{"formula": "MnAlSi", "sg": "P4/nmm", "xc": "r2SCAN", "average DOS within approximately ±0.4 eV of the Fermi level [states/eV per atom]": 0.309, "degree of spin polarisation around E_F [%]": 19.45, "maximum zone-centre vibrational frequency of the computational cell [cm-1]": 420.1, "largest local magnetic moment (spin contribution) [μ_B]": 2.272}
{"formula": "Y₁₀ZnIn", "sg": "I4/mmm", "xc": "LDA", "average DOS within approximately ±0.4 eV of the Fermi level [states/eV per atom]": 1.258, "alloy formation enthalpy from the P4/mmm parent compounds Y₅Zn and Y₅In [meV atom⁻¹]": 11.91}
{"formula": "La₂PdPtIn₂Ga₄", "sg": "C222", "xc": "r²SCAN+D3(BJ)", "average DOS within approximately ±0.4 eV of the Fermi level [states/eV per atom]": 0.434, "alloy formation enthalpy from the I4̄m2 parent compounds LaPdInGa₂ and LaPtInGa₂ [meV atom⁻¹]": -0.662}
{"formula": "Sc₄PAsBiSb", "sg": "P2/m", "xc": "N12-SX", "average DOS within approximately ±0.4 eV of the Fermi level [states/eV per atom]": 0.176}
{"formula": "YOs2Si2", "sg": "I4/mmm", "xc": "PBEsol", "average DOS within approximately ±0.4 eV of the Fermi level [states/eV per atom]": 0.567, "G_VRH [GPa]": 89.43, "VRH Young's modulus [GPa]": 230.9, "stiffness matrix element C11 [GPa]": 301.7, "stiffness matrix element C12 [GPa]": 110.3, "stiffness matrix element C13 [GPa]": 139.6}
{"formula": "Hf₃ZrZn₂In₂", "sg": "I4mm", "xc": "r²SCAN+rVV10", "average DOS within approximately ±0.4 eV of the Fermi level [states/eV per atom]": 0.734, "alloy formation enthalpy from the P4/mmm parent compounds Zr₂ZnIn and Hf₂ZnIn [meV atom⁻¹]": -1.509}
{"formula": "ordered Ta₁.₅Nb₂.₅Au", "sg": "Amm2", "xc": "r2SCAN", "average DOS within approximately ±0.4 eV of the Fermi level [states/eV per atom]": 0.926, "maximum zone-centre vibrational frequency of the computational cell [cm-1]": 222.5, "alloy formation enthalpy from the Fmmm parent compounds Ta₄Au and Nb₄Au [meV atom⁻¹]": -3.171}
{"formula": "In₅P₂N₂Sb", "sg": "Cm", "xc": "PBEsol", "average DOS within approximately ±0.4 eV of the Fermi level [states/eV per atom]": 0.129}
{"formula": "Hf₂TaVS₄Se₄", "sg": "C2/m", "xc": "MS0", "average DOS within approximately ±0.4 eV of the Fermi level [states/eV per atom]": 0.272, "degree of spin polarisation around E_F [%]": 71.47, "largest local magnetic moment (spin contribution) [μ_B]": 1.845}
{"formula": "PdPt3Al8", "sg": "Pm-3m", "xc": "SCAN+rVV10", "remark": "doubtful", "average DOS within approximately ±0.4 eV of the Fermi level [states/eV per atom]": 0.318}
{"formula": "Sn₂Ge₉C", "sg": "P3m1", "xc": "PBEsol", "average DOS within approximately ±0.4 eV of the Fermi level [states/eV per atom]": 0.147}
{"formula": "Ta₂GeP", "sg": "Pc", "xc": "OFR2", "average DOS within approximately ±0.4 eV of the Fermi level [states/eV per atom]": 0.575}
{"formula": "Mn3VSe8", "sg": "P-3m1", "xc": "rVV10", "average DOS within approximately ±0.4 eV of the Fermi level [states/eV per atom]": 0.593, "degree of spin polarisation around E_F [%]": 19.01, "G_VRH [GPa]": 18.68, "VRH Young's modulus [GPa]": 48.32, "stiffness matrix element C11 [GPa]": 89.85, "stiffness matrix element C12 [GPa]": 23.14}
{"formula": "HfNiCuAl", "sg": "Imm2", "xc": "r2SCAN", "average DOS within approximately ±0.4 eV of the Fermi level [states/eV per atom]": 0.430, "maximum zone-centre vibrational frequency of the computational cell [cm-1]": 295.1}
{"formula": "ordered Zr₀.₅Ti₀.₅V₅", "sg": "C2/m", "xc": "r²SCAN+SOC", "average DOS within approximately ±0.4 eV of the Fermi level [states/eV per atom]": 1.571}
{"formula": "Ga₅AlAs₄N₂", "sg": "P3m1", "xc": "HLE17", "average DOS within approximately ±0.4 eV of the Fermi level [states/eV per atom]": 0.081}
{"formula": "CrRh₄CuGa₂", "sg": "P4/mmm", "xc": "PBEsol", "average DOS within approximately ±0.4 eV of the Fermi level [states/eV per atom]": 0.667, "G_VRH [GPa]": 79.65, "VRH Young's modulus [GPa]": 213.6, "stiffness matrix element C11 [GPa]": 362.6, "stiffness matrix element C12 [GPa]": 106.1, "stiffness matrix element C13 [GPa]": 201.2}
{"formula": "NbWSi", "sg": "Pnma", "xc": "rVV10", "average DOS within approximately ±0.4 eV of the Fermi level [states/eV per atom]": 0.617}
{"formula": "LaYInAl", "sg": "Imm2", "xc": "vdW-DF3-opt1", "average DOS within approximately ±0.4 eV of the Fermi level [states/eV per atom]": 0.593}
{"formula": "CuInSiGeO₆", "sg": "R3", "xc": "PBEsol", "average DOS within approximately ±0.4 eV of the Fermi level [states/eV per atom]": 0.637, "G_VRH [GPa]": 102.1, "VRH Young's modulus [GPa]": 259.2, "stiffness matrix element C11 [GPa]": 381.5, "stiffness matrix element C12 [GPa]": 157.4, "stiffness matrix element C13 [GPa]": 92.69}
{"formula": "SnMo₃Se₈", "sg": "R3̄", "xc": "HSE06", "average DOS within approximately ±0.4 eV of the Fermi level [states/eV per atom]": 0.208, "degree of spin polarisation around E_F [%]": -0.47, "largest local magnetic moment (spin contribution) [μ_B]": 1.906}
{"formula": "TlFeS₂", "sg": "C2/m", "xc": "MS0", "remark": "not the ground state; doubtful", "average DOS within approximately ±0.4 eV of the Fermi level [states/eV per atom]": 0.758}
{"formula": "GaB₂", "sg": "P6/mmm", "xc": "r2SCAN", "average DOS within approximately ±0.4 eV of the Fermi level [states/eV per atom]": 0.152, "maximum zone-centre vibrational frequency of the computational cell [cm-1]": 893.6}
{"formula": "Pd₁₀CoNi", "sg": "I4/mmm", "xc": "PBEsol", "average DOS within approximately ±0.4 eV of the Fermi level [states/eV per atom]": 1.488, "degree of spin polarisation around E_F [%]": -28.80, "G_VRH [GPa]": 71.86, "VRH Young's modulus [GPa]": 193.1, "stiffness matrix element C11 [GPa]": 264.5, "stiffness matrix element C12 [GPa]": 179.0}